Computed values

NH3* + O* -> NH2* + OH* on Mo/Si-terminated tetragonal MoSi2 (110) | r2SCAN+rVV10//rev-vdW-DF2 (remark: the same calculation in rev-vdW-DF2 missed its lab check) | E_act vs. separately adsorbed reactants: 1.05 eV
a-InGaZnO (In:Ga:Zn = 1:2:1), O atom (bonded to 2 In and 2 Zn; 3.32 Å from the defect) at an O vacancy (charge 0; the missing O was bonded to 1 In and 2 Ga; nearest metals Ga at 1.5 Å, Ga at 1.8 Å, In at 2.9 Å, In at 2.9 Å and Zn at 3.2 Å) | r²SCAN (remark: not checked against measurements; a learned potential made the glass; with the core hole its sign may differ) | initial-state ΔBE(O 1s) vs. the O mean in the defect-free film: -0.36 eV | ΔEB(O 1s, initial state) with respect to the same site in the defect-free cell: 0.05 eV
4H-SiC [P63mc], B on C's site next to vanadium (V, which isn't a vacancy) on Si's site, 4H polytype, charge 0, on the C site with 4 Si at 1.89 Å and the Si site with 4 C at 1.88 to 1.89 Å | r²SCAN | ⟨q_Bader⟩ over 3 C atoms at 2.4 Å from the defect centre: -2.40 e | ⟨q_Bader⟩ over 3 Si atoms at 2.5 Å from the defect centre: 2.56 e | ⟨q_Bader⟩ over 4 Si atoms at 3.2 Å from the defect centre: 2.74 e | Bader charge on a single C atom at 3.3 Å from the defect centre: -2.74 e | ⟨q_Bader⟩ over 3 Si atoms at 3.8 Å from the defect centre: 2.73 e | Bader charge on a single C atom at 4.0 Å from the defect centre: -2.73 e
clean Mo(110), band of the umbrella of CH3 bonded to Al and Mo (one mode per cell) at the reacting site after the step AlMe3 → AlMe2* + Me*, computational cell 1.1 nm² in area | rev-vdW-DF2 (remark: not checked against measurements; the product may have lower forms) | IR band intensity per simulation cell (electric field along the surface normal): 0.0 km/mol
gas-phase reaction WCl2I3 + HI → WClI4 + HCl | PW6B95-D3(BJ)//ωB97X-D3(BJ) (remark: the same calculation in ωB97M-V missed its lab check on transition metals' reaction enthalpies; strong spin-orbit coupling is left out) | reaction enthalpy ΔHr (298 K): -1.7 kJ/mol
low-cristobalite SiO2(101) carrying 4.9 single (Q³) SiOH groups per 100 Å², reaction B-O-H* + ZnEt2 → B-O-ZnEt* + C2H6 (next cycle's ligand exchange; following O-H* + BCl3 → O-BCl2* + HCl and then O-BCl2* + H2O → O-BCl(OH)* + HCl and then O-BCl(OH)* + H2O → O-B(OH)2* + HCl; the grafted B is bonded to one O of the surface), simulation box cross-sectional area: 1.63 nm2 | transition-state theory on rev-vdW-DF2//r2SCAN+rVV10 (remark: r2SCAN+rVV10 missed its lab check on barriers) | log10 of the reaction rate per free site (s⁻¹) from the gas phase at 1 Torr and 100 °C: 0.4 | log10 of the reaction rate per free site (s⁻¹) from the gas phase at 1 Torr and 200 °C: 0.3 | log10 of the reaction rate per free site (s⁻¹) from the gas phase at 1 Torr and 300 °C: 0.3 | log10 of the reaction rate per free site (s⁻¹) from the gas phase at 1 Torr and 400 °C: 0.3 | log10 surface reaction rate constant (s⁻¹, from the adsorbed state, 100 °C): 5.8 | log10 surface reaction rate constant (s⁻¹, from the adsorbed state, 200 °C): 7.1
Ni [Fm-3m, #225], kink in the [011]-oriented step on the (100) surface, calculated on vicinal (11 -2 1) with 9.0 Å wide terraces and a kink–kink distance of 7.3 Å, no reconstruction | RPBE on rescaled PBEsol geometries (remark: the same calculation in r2SCAN+rVV10 missed its lab check) | estimated mean kink–kink distance for noninteracting thermal kinks at T = 25 °C: 46 nm
dissociation of Al(Me-amd)(CH3)2* into Al(CH3)2* and Me-amd* on NiAl(100) with Al termination, Me-amd: N,N'-dimethylacetamidinate | RPBE//rev-vdW-DF2 (remark: this method puts whole depositions too far uphill) | ΔE of reaction with adsorbates at infinite separation: -0.26 eV